Simulation summary

Calculations on interstitial H in amorphous In2O3 (in cells of 150 atoms) (site-averaged) with DFT-r2SCAN (remark: a learned potential made the glass; not checked against measurements; the RPA puts such levels lower in energy) yield a transition level below conduction band (+1/-1, counting only the hydride at -1) of -1.66 eV.
With DFT-HSE06, we obtain for O_i in a-In-Ga-Zn-O (In:Ga:Zn = 3:1:2) (site hosting a peroxide anion at net defect charge 0, cation–O distances 1.99 Å (Zn), 2.29 and 2.36 Å (both In) for one atom, 2.15 and 2.48 Å (both In) for the other) (remark: a learned potential made the glass; not checked against measurements, and a related check on crystals missed; a single hole may be bound too weakly; one site in one model) a transition level below conduction band (0/-1) of 0.57 eV, a transition level below conduction band (-1/-2) of 1.12 eV, a transition level above valence band (0/-1) of 1.64 eV and a transition level above valence band (-1/-2) of 1.09 eV.
With DFT-HSE06, we obtain for substitutional point defect Cd_B in an unsupported h-BN monolayer (remark: the conduction band edge is a weakly bound state; a charge is only barely stable; such values missed their lab check) a transition level below conduction band (+1/0) of 5.55 eV.
Calculations on self-trapped holes (a peroxide at charge +2) in amorphous Ga-Zn oxide (Ga:Zn = 1:1) (mean over sites at the top of the valence band) with HSE06 (relaxed in HSE06) (remark: a learned potential made the glass; not checked against measurements, and a related check on crystals missed) yield a transition level below conduction band (+2/0) of 2.22 eV, a transition level below conduction band (+2/+1) of 1.90 eV, a transition level below conduction band (+1/0) of 2.54 eV, a transition level above valence band (+2/0) of 0.75 eV, a transition level above valence band (+2/+1) of 1.07 eV and a transition level above valence band (+1/0) of 0.43 eV.